DFT results

compound	symmetry	case	theory	result
gamma-TeO2	-	Cu interstitial (Cu_i)	HSE	(2+/1+) charge transition level above the VBM 1.63 eV; (2+/1+) charge transition level below the CBM 2.62 eV; (1+/1-) charge transition level above the VBM 3.30 eV; (1+/1-) charge transition level below the CBM 0.95 eV
Cu2InAlSe4	I-4	Mg on Cu's site, site 2c at 0 0.5 0.25	r²SCAN with HSE06 band edges	(1+/0) charge transition level above the VBM 1.45 eV; (1+/0) charge transition level below the CBM 0.01 eV